{"compound": "Ag4STe3Ti", "space_group": "Cm, No. 8", "method": "r2SCAN+rVV10+SOC", "calculated E_g (direct) [eV]": 1.246}
{"compound": "HfRh2Pt", "space_group": "P4/mmm", "method": "MACE-MPA-0 (machine-learned potential)", "bulk modulus K [GPa]": 223}
{"compound": "L12 GeMn3", "method": "MS-PBEl", "magnetic moment [μB per atom]": 1.7, "experiment": "GeMn3 (D0_22, I4/mmm): saturation moment per atom 0.23 μB (298 K, composition Mn3.4Ge)"}
{"compound": "BaLiSScSe2", "space_group": "Cmcm, No. 63", "system": "biaxially strained by +2% in the (100) plane", "method": "PBEsol", "static relative permittivity": 20}
{"compound": "AuPO4 (gold(III) phosphate)", "space_group": "C2/c, No. 15", "method": "r²SCAN", "remark": "doubtful: two programs disagree under PBEsol", "length of lattice vector b [Å]": 5.753}
{"compound": "K4P2PdS8", "space_group": "P-1, No. 2", "method": "MACE-MPA-0+D3(BJ) (machine-learned potential)", "V/N [Å^3/atom]": 25}
{"compound": "Pt5Se6Te4", "space_group": "P3m1, No. 156", "system": "P = 0.5 GPa", "method": "optB86b-vdW", "mean density of states in a window of roughly ±0.4 eV centred on E_F [states/eV per atom]": 0.344}
{"compound": "CN2Ta5Zr", "space_group": "P3m1, No. 156", "method": "TM", "mean density of states in a window of roughly ±0.2 eV centred on E_F [states/eV per atom]": 0.378}
{"compound": "HfTi2NbN4", "space_group": "Pmm2", "method": "r²SCAN", "mean density of states in a window of roughly ±0.2 eV centred on E_F [states/eV per atom]": 0.428}
{"compound": "OS5Ti4", "space_group": "C2, No. 5", "method": "SevenNet-l3i5 (machine-learned potential)", "θ_D from elastic constants [K]": 472.9}
{"compound": "AlN2Sc", "space_group": "I41/amd, No. 141", "method": "r²SCAN", "min. optical phonon freq. at Γ (imag. as negative) [cm-1]": 83.05}
{"compound": "InIr2Sc3", "space_group": "P4/mmm, No. 123", "method": "LDA", "calculated electronic band gap [eV]": 0.0}
{"compound": "Au2BaSr", "space_group": "P4/mmm, No. 123", "method": "PBEsol", "remark": "doubtful", "average Fermi velocity [10⁵ m/s]": 4.657}
{"compound": "GaAlInBP4", "space_group": "Pm", "method": "MS0", "V/N [Å^3/atom]": 19}
{"compound": "RbLiBr2", "space_group": "Immm", "system": "-1.5% uniaxial strain along [100]", "method": "r²SCAN", "remark": "without LO-TO splitting", "highest-frequency Γ mode without LO–TO splitting [cm-1]": 375}
{"compound": "MgHg3O4", "space_group": "Cmcm", "method": "r²SCAN", "conduction-band effective mass [m_0]": 0.30}
{"compound": "Sr3CaGa2", "space_group": "P4/mmm", "method": "PBEsol", "intrinsic resistivity at 300 K [micro-ohm cm]": 54}
{"compound": "Cu2STe2", "space_group": "C2/m, No. 12", "method": "r²SCAN", "crystal density [g/cm^3]": 6.074, "average nearest-neighbour interatomic distance [Å]": 2.394, "unit cell dimension a [Å]": 16.71, "length of lattice vector b [Å]": 3.971, "c-axis length [Å]": 6.839, "β (conventional cell) [degrees]": 93.05}
{"compound": "FH2Li3", "space_group": "P-3m1, No. 164", "method": "PBEsol", "V/N [Å^3/atom]": 8}
{"compound": "Cl5IRb6", "space_group": "P-62m, No. 189", "method": "PBEsol", "E_form [eV atom⁻¹]": -1.9}
{"compound": "Cd4SSeTe2", "space_group": "R3m, No. 160", "method": "r²SCAN", "E_form [eV atom⁻¹]": -0.6}
{"compound": "AlGaN3Sc", "space_group": "I4mm, No. 107", "method": "PET-MAD-S 1.6+D3(BJ) (machine-learned potential)", "elastic stiffness constant C44 [GPa]": 198.0, "VRH Poisson's ratio": 0.208, "longitudinal acoustic velocity (polycrystalline average) [km s⁻¹]": 9.287, "polycrystalline transverse sound velocity [km s⁻¹]": 5.639, "θ_D from elastic constants [K]": 872.4}
{"compound": "Ga3Hf2Ir3Mg3Ti", "space_group": "Imm2, No. 44", "method": "rev-vdW-DF2", "remark": "doubtful", "orientationally averaged effective hole mass (harmonic average) [m_0]": 0.552}
{"compound": "Sn2ZnZr", "space_group": "P4/mmm, No. 123", "system": "P = 1.5 GPa", "method": "r²SCAN", "min. optical phonon freq. at Γ (imag. as negative) [cm-1]": 68.41}